When a (010)-oriented NiCoGe$_{2}$ surface in #31 (10.7 Å slab) is calculated with GGA-PBE, the mean NN distance is 2.362 Å, the film thickness measured between the outermost atomic centers is 9.890 Å and the smallest interatomic separation is 2.350 Å.
We ran GGA-PBEsol on a (100)-oriented rutile vanadium(IV) oxide surface (9.1 Å slab) (remark: doubtful) and found that its mean NN distance is 1.834 Å, its film thickness measured between the outermost atomic centers is 8.825 Å and its smallest interatomic separation is 1.746 Å.
We ran GGA-PBE on a slab model of the (110) surface of Tc$_{2}$NbTa (approximately 9 Å thick, with Zr on the outermost Ta sites) and found that its mean NN distance is 2.681 Å, its thickness between the outermost atoms is 7.068 Å and its nearest-neighbour separation between a substitutional atom and the host film is 2.804 Å.
When a (100)-oriented Al$_{4}$CuRu surface in #129 (4.1 Å slab) is calculated with GGA-PBE, the mean NN distance is 2.441 Å, the film thickness measured between the outermost atomic centers is 2.184 Å and the smallest interatomic separation is 2.393 Å.
When a (100)-oriented Al$_{3}$Ni$_{2}$Pt surface in #65 (4.1 Å slab) is calculated with GGA-PBEsol, the mean NN distance is 2.500 Å, the film thickness measured between the outermost atomic centers is 2.164 Å and the smallest interatomic separation is 2.471 Å.
We ran GGA-PBE on a (10$\bar{1}$0)-oriented hafnium(IV) silicate surface in #186 (5.1 Å slab) and found that its mean NN distance is 1.710 Å, its film thickness measured between the outermost atomic centers is 2.502 Å and its smallest interatomic separation is 1.641 Å.
We ran GGA-PBEsol on a (11$\bar{2}$0)-oriented AlGaPSb surface in #160 (6.1 Å slab) and found that its mean NN distance is 2.420 Å, its film thickness measured between the outermost atomic centers is 4.893 Å and its smallest interatomic separation is 2.321 Å.
When a freestanding sheet of TiHfTe$_{10}$ in #38 (thickness 1 layer) is calculated with PBE+D3(BJ), the mean NN distance is 2.863 Å, the thickness between the outermost atoms is 5.024 Å, the unit cell dimension a is 3.904 Å and the b lattice parameter is 13.66 Å.
We ran GGA-PBEsol on a (10$\bar{1}$1)-oriented Hf$_{3}$Sb$_{2}$S$_{3}$ surface in #189 (10.0 Å slab) and found that its mean NN distance is 2.575 Å, its film thickness measured between the outermost atomic centers is 9.184 Å and its smallest interatomic separation is 2.378 Å.
We ran rev-vdW-DF2 on a sheet of PbSnGeTe4 in R3m (2 layers) and found that its mean NN distance is 2.985 Å, its thickness between the outermost atoms is 24.99 Å and its mean interlayer distance is 13.80 Å.
We ran GGA-PBEsol on a (010)-oriented Sr$_{2}$LiGe$_{3}$ surface in #58 (11.7 Å slab) and found that its mean NN distance is 2.782 Å, its film thickness measured between the outermost atomic centers is 10.50 Å and its smallest interatomic separation is 2.498 Å.
When a (11$\bar{2}$0)-oriented TaSi$_{3}$C$_{4}$ surface in #156 (4.7 Å slab) is calculated with GGA-PBEsol, the mean NN distance is 1.849 Å, the film thickness measured between the outermost atomic centers is 3.334 Å and the smallest interatomic separation is 1.772 Å.